| Crystal | Case | Method | Remark | Result |
|---|---|---|---|---|
| reaction Ni(CH2CHCH2)(Cp)* → Ni(CH2CHCH)(Cp)* + H* on Ni/Si-terminated NiSi(111) precovered with 2.6 N(CH3)2 per nm² | 1.16 nm² surface supercell | rev-vdW-DF2 | this method missed its lab check on clean surfaces' barriers; the layer rearranges into a higher form than its reference, and a lower one may exist; the barrier may be too low, as DFT didn't follow the whole path | activation energy from the adsorbed reactant 1.22 eV |
| Ge segregant at the N-terminated Cu(111)/WC-type TaN(0001) coincidence interface | solute coverage 1 atom per 0.66 nm², 4:3 coincidence cell, 30° rotation, TaN strained -0.6% and -0.6% | RPBE | not checked against measurements; an idealized interface, with no sites tried inside the TaN | segregation energy at the most stable site, relative to a substitutional site in bulk Cu (negative = favorable segregation) -0.06 eV |
| second transition state for H<sub>3</sub>PO<sub>4</sub>-assisted hydrolysis of the Ge–Si bond in the SiGe cluster model GeH<sub>2</sub>(OH)-SiH<sub>3</sub> in aqueous solution | 3 further explicit waters, etchant at 1 mol/L, direct path with no adduct; at this point: 3 H transfers | B3LYP-D4/C-PCM | - | Ge–Si distance to the leaving group 6.221 Å; magnitude of the imaginary wavenumber 653 1/cm |
| amorphous In-Ga-Zn oxide (In:Ga:Zn = 3:1:1) | O atom (bonded to 2 In and 2 Ga; 1.59 Å from the defect) at an O vacancy (charge +2; the missing O was bonded to 2 In and 1 Ga; nearest metals Ga at 1.7 Å, In at 2.1 Å, In at 2.3 Å, In at 3.2 Å and Ga at 3.3 Å) | HSE06 on r2SCAN geometries | such values missed their lab check; a learned potential made the glass | oxygen-17 quadrupolar coupling C_Q -2.87 MHz |